{"compound": "Sc2CoAs", "space_group": "Amm2", "system": "(110) surface, 7.8 Å film", "method": "HSE06", "ionization potential [eV]": 3.87}
{"compound": "H2PdRb2", "space_group": "#139", "system": "(001) facet, 12.7 Å film", "method": "HSE06", "ionization potential [eV]": 2.16}
{"compound": "CsRbCaCl4", "system": "(100) film, about 8 Å thick", "method": "HSE06", "ionization potential [eV]": 6.83}
{"compound": "AgBiF4", "space_group": "#123", "system": "(101) facet, 6.5 Å film", "method": "r2SCAN", "ionization potential [eV]": 6.30}
{"compound": "AlGa3InP5", "space_group": "#8", "system": "(010) facet, 7.8 Å film", "method": "LDA", "ionization potential [eV]": 5.57}
{"compound": "Ba2MgP2", "space_group": "Cmc21", "system": "(100) surface, 4.4 Å film", "method": "HISS", "ionization potential [eV]": 2.81}
{"compound": "Ag2GeMgS4", "space_group": "#82", "system": "(100) facet, 5.6 Å film", "method": "r2SCAN+rVV10", "ionization potential [eV]": 5.95}
{"compound": "monoclinic O6SbScSr2", "system": "(010) facet, 11.4 Å film", "method": "r2SCAN+rVV10", "ionization potential [eV]": 6.34}
{"compound": "La3O6Sc", "space_group": "#38", "system": "(010) facet, 14.0 Å film", "method": "PBEsol", "remark": "doubtful: the cell's symmetry or starting geometry may have kept it from a lower structure", "ionization potential [eV]": 4.61}
{"compound": "ordered Si0.5Ge0.5", "space_group": "#51", "system": "(100) facet, 7.8 Å film, hydrogen-capped", "method": "PBEsol", "ionization potential [eV]": 4.50}
{"compound": "SrLaAuGe", "space_group": "F-43m", "system": "(110) surface, 5.3 Å film", "method": "PBEsol", "ionization potential [eV]": 2.90}
{"compound": "CdHg4Se3Te2", "space_group": "#44", "system": "(100) facet, 8.9 Å film", "method": "vdW-DF3-opt2", "ionization potential [eV]": 5.33}
{"compound": "ordered Mg0.2Hg0.8Se", "space_group": "#119", "system": "(100) facet, 6.5 Å film", "method": "r2SCAN", "ionization potential [eV]": 5.44}
{"compound": "O2Sr", "space_group": "#71", "system": "(100) facet, 6.3 Å film", "method": "r2SCAN", "ionization potential [eV]": 3.14}
{"compound": "O5Sr2Zn3", "space_group": "#71", "system": "(010) facet, 6.3 Å film", "method": "r2SCAN", "ionization potential [eV]": 4.51}
{"compound": "CdPb3SnTe5", "space_group": "#8", "system": "(010) facet, 6.7 Å film", "method": "r2SCAN", "ionization potential [eV]": 4.74}